Simulation summary

According to the study of doping limits (r2SCAN, against HSE06's band edges), AlSiTc [I4mm, No. 107] has a n-type doping limit below the conduction-band bottom of -0.03 eV, a p-type doping limit above the valence-band top of -0.09 eV and a higher doping limit of -0.03 eV.
According to the study of a defect (r2SCAN+rVV10, against HSE06's band edges), interstitial C in Bi3O2Se3 [I4/mmm] has a defect's formation energy in mid-gap, under the growth that favours it of 2.92 eV and an interstitial's formation energy in mid-gap, from its element of 1.53 eV.